MgGa2 (space group Pbam, No. 55) (DFT-r2SCAN optimised structure, c0 < a0 < b0) was studied in DFT-PBEsol, where its specific Sharvin conductance, (111) plane equals 0.535 ×10¹⁵ S/m².

The reaction PH3(g) → PH2* + H* (dissociative adsorption) at the two atoms of one dimer (bare Ge and bare Ge) on clean Ge(001)-2×1 (2.56 nm² cell) was studied in r2SCAN+rVV10, where its P-Ge bond length of the newly formed bond in the product equals 2.34 Å and its H-Ge bond length of the newly formed bond in the product equals 1.54 Å.

Within r2SCAN + T-matrix and Boltzmann transport, interstitial B in MgO (space group Fm-3m) (charge +3, no free-carrier scattering, 1e20 defects/cm³) (remark: this method missed its lab check on dopants that give free carriers; the defect's scattering is probably a little low) is found to have an average phonon-defect scattering rate at 2 THz due to force-constant changes only of 7.1 ns⁻¹, an average phonon-defect scattering rate at 3 THz due to force-constant changes only of 36 ns⁻¹, an average phonon-defect scattering rate at 4 THz due to force-constant changes only of 97 ns⁻¹, an average phonon-defect scattering rate at 6 THz due to force-constant changes only of 260 ns⁻¹, an average phonon-defect scattering rate at 8 THz due to force-constant changes only of 230 ns⁻¹ and an average phonon-defect scattering rate at 12 THz due to force-constant changes only of 290 ns⁻¹.

Within PBE0-D3(BJ)//ωB97X-D3(BJ), the ReO3⁺ + OH + 2e⁻ channel in electron ionization of gas-phase ReO3(OH) (remark: not checked against measurements) is found to have a thermochemical onset at 0 K of 15.16 eV.

the reaction SiH3OC(CF3)(CHC(CF3)(O))* → SiH2OC(CF3)(CHC(CF3)(O))* + H* on Ir(111) was studied in harmonic transition-state theory on optB88-vdW//rev-vdW-DF2 (remark: the same calculation in rev-vdW-DF2 missed its lab check on barriers; the path may rise further; it probably has a faster way to split; only an estimate, as no saddle converged), where its log10 of the forward rate constant in s⁻¹ at 200 °C equals 12.1, its log10 of the forward rate constant in s⁻¹ at 300 °C equals 12.2, its log10 of the forward rate constant in s⁻¹ at 400 °C equals 12.3 and its reactive sticking coefficient at 300 °C (log10) equals -3.2.

MoO2Cl2 adsorbed on a full inhibitor layer of thiophene (bound by thiophene → C4H3S* + ½ H2; 3.9 per nm²), less one molecule per cell, on clean TiN(100) surface (1.78 nm² supercell, gas pressure 10 Pa) was studied in transition-state theory on optB88-vdW//r2SCAN+rVV10 (remark: not checked against measurements; its electronic state is in doubt; with estimated vibrations), where its log10 of the equilibrium fractional coverage by the intact molecule at 400 °C, ignoring reactions equals 0.0.

Within r2SCAN+rVV10, one Ar atom in amorphous HfSiO4 (at one cell's lowest site, centred 3.01 Å from the nearest atom of the undisturbed glass, closest contact Ar to O 3.07 Å, at rest) (remark: a learned potential made the glass) is found to have a harmonic vibrational frequency of the guest's highest mode with the glass atoms frozen of 100 1/cm, a 2nd highest harmonic frequency of the guest (host atoms fixed) of 90 1/cm and a harmonic vibrational frequency of the guest's 3rd highest mode with the glass atoms frozen of 50 1/cm.

Within r2SCAN+rVV10//rev-vdW-DF2, CH3NCH2 adsorbed on the Cu(111) surface (remark: the same calculation in rev-vdW-DF2 missed its lab check) is found to have an adsorption energy (negative values indicate binding) of -0.98 eV and a reaction energy to form it from the gases CH4, NH3 and H2 of 2.51 eV.

Within DFT-HSE06, Al on Sn's site in rutile SnO2 (space group P42/mnm) (charge +1, spin 1, about C1 symmetry, nucleus: Sn with 6 O at 2.03 to 2.25 Å, 2.25 Å from the atom with the most spin, mean of 2 alike) (remark: the isotropic part lacks core polarization) is found to have an a_iso(¹¹⁹Sn) of 51.7 MHz and a ¹¹⁹Sn dipolar hyperfine coupling T (A∥ = a_iso + 2T) of 2.46 MHz.

Within LAK, Ca3Pd2 (space group R-3, No. 148) (r²SCAN geometry) is found to have a specific Sharvin conductance, (0001) plane of 0.273 ×10¹⁵ S/m², a specific Sharvin conductance, (10-10) plane of 0.226 ×10¹⁵ S/m², a specific Sharvin conductance, (11-20) plane of 0.226 ×10¹⁵ S/m² and a specific Sharvin conductance, (10-11) plane of 0.234 ×10¹⁵ S/m².

Within HSE06//r2SCAN+rVV10, a single Rh adatom on uncoated AlN(10-10) (remark: the same calculation in r2SCAN+rVV10 missed its lab check on barriers) is found to have an adatom migration barrier for hopping in the most favorable direction of 0.269 eV and a hopping diffusion barrier along the second easiest direction of 1.067 eV.

The reaction Si-CH3 + H2 → Si-H + CH4 of one molecule with one Si-CH3 bond in OSG (SiCOH) with one methyl group per Si atom (modeled as Si22C22O33H66) (single typical site: bond length 1.84 Å, Si under attack with 3 O and 1 C neighbors, departing C with 3 H and 1 Si neighbors and angles to the bond of 110°, 111° and 113°) was studied in PBE0-D3(BJ) on r2SCAN+rVV10 geometries (remark: the same calculation in r2SCAN+rVV10 missed its lab check on reaction energies; the glass is a bond-switching model), where its overall reaction energy from the separated molecule and glass to the reacted glass and gaseous by-product (negative if exothermic) equals -0.04 eV.

The reaction Cl* + Ge2H6 → H* + GeH2(GeH3)Cl on Cl-capped silicon (100)-(2×1) surface, one Cl on each atom of the dimers (1.18 nm² supercell, gas pressure 10 Pa) was studied in transition-state theory on HSE06-D3(BJ)//r2SCAN+rVV10 (remark: r2SCAN+rVV10 missed its lab check on sticking probabilities), where its log10(r_net / s⁻¹) per site at 150 °C, competing reactions neglected equals -14.7, its log10(r_net / s⁻¹) per site at 250 °C, competing reactions neglected equals -11.9, its log10(r_net / s⁻¹) per site at 350 °C, competing reactions neglected equals -9.9 and its log10(r_net / s⁻¹) per site at 450 °C, competing reactions neglected equals -8.5.

Within B3LYP-D4/C-PCM, the second intermediate in the aqueous cleavage of the Si-N bond of Si(CH2SiH3)(OH)2-NHSiH3 (a cluster model of SiCN) by water (helped by H3PO4) (3 further explicit waters, etchant at 1 mol/L, associative path; at this point: adduct) is found to have a Si(central)–N(leaving) bond length of 2.120 Å.

Within rev-vdW-DF2, H2* → 2 H* on Cp-precovered Mo(110) (2.3 Cp/nm²) (1.75 nm² of surface per periodic cell) (remark: this method missed its lab check on clean surfaces' barriers; an adsorbed state may be short-lived) is found to have an activation energy from the adsorbed reactant of 0.02 eV.

ZrO2:Sr,W (3.12 and 3.12 cat%, respectively) in the monoclinic P21/c phase (0 GPa, Zr30SrWO64 quasirandom supercell, single configuration) was studied in DFT (LDA) (remark: not checked against measurements), where its computed band-gap energy (counting any defect levels) equals 2.43 eV.